Task: estimate the r2SCAN+U result for monoclinic BaSrCrO4 (space group P21/m, monoclinic).
Answer: average Bader charge of Ba 1.61 e, average Bader charge of Sr 1.60 e, average Bader charge of Cr 1.88 e and average Bader charge of O -1.27 e

Task: estimate the r2SCAN result for trigonal YInTeO6 (space group P-31c, trigonal).
Answer: energy separation between the two highest valence bands 0.00 eV

Q: What does r2SCAN give for monoclinic Fe2Rh3 (space group C2/m, monoclinic)?
A: The density of states at the Fermi energy is 0.96 per eV per atom.

Task: estimate the r2SCAN result for monoclinic Cs2HAsO4·2H2O (space group P21/c, monoclinic).
Answer: pressure derivative of the band gap 150 meV/GPa, computed derivative of the band gap with respect to ln V -3.70 eV, computed change in the smallest direct energy gap per unit volumetric strain -3.85 eV and bulk modulus −V(∂P/∂V) 24.7 GPa

Q: What does HSE06 give for orthorhombic Ca3AlAs3 (space group Pnma, orthorhombic)?
A: The computed direct band gap is 1.35 eV and the computed Eg (with SOC) is 1.28 eV.

Task: estimate the r2SCAN result for hexagonal CaCu2Ga (space group P63/mmc, hexagonal).
Answer: interband contribution to ε2 at 0.5 eV 13, interband contribution to ε2 at 0.75 eV 7.8, interband contribution to ε2 at 1 eV 8.2, interband contribution to ε2 at 1.25 eV 13, interband contribution to ε2 at 1.5 eV 11 and interband contribution to ε2 at 2 eV 4.4

Q: What does r2SCAN give for trigonal LaYAu2Ge2 (space group P3m1, trigonal)?
A: The stiffness matrix element C11 is 182 GPa, the stiffness matrix element C12 is 78.1 GPa, the stiffness matrix element C13 is 64.1 GPa, the stiffness matrix element C33 is 102 GPa, the stiffness matrix element C44 is 49.3 GPa and the stiffness matrix element C14 is 5.0 GPa.

Task: estimate the r2SCAN result for rhombohedral Sc4Ir2Pt (space group R-3m, rhombohedral).
Answer: plasma frequency ωp 4.11 eV, RMS Fermi velocity 4.92 ×10⁵ m/s, interconnect figure of merit ρλ 14.8 ×10⁻¹⁶ Ω m², smallest intraband plasma frequency 4.09 eV, maximum plasma frequency 4.15 eV and product of resistivity and electron mean free path along the most favourable axis 14.3 ×10⁻¹⁶ Ω m²

Q: What does r2SCAN give for monoclinic TlCoRhSe3 (space group P21/m, monoclinic)?
A: The avg. Bader vol. (Tl) is 30.3 Å³, the avg. Bader vol. (Co) is 12.2 Å³, the avg. Bader vol. (Rh) is 15.4 Å³ and the avg. Bader vol. (Se) is 26.0 Å³.

Task: estimate the r2SCAN+rVV10 result for triclinic C20H28N4NiO14 (space group P-1, triclinic).
Answer: effective mass of electrons 13.00 mₑ

Task: estimate the r2SCAN result for LaScAg (space group P4/nmm).
Answer: stiffness matrix element C11 79.8 GPa, stiffness matrix element C12 35.3 GPa, stiffness matrix element C13 46.5 GPa, stiffness matrix element C33 96.0 GPa, stiffness matrix element C44 11.2 GPa and stiffness matrix element C66 25.9 GPa

Q: What does r2SCAN give for cubic CeRhTe (space group F-43m, cubic)?
A: The net spin moment is 0.33 μB/atom.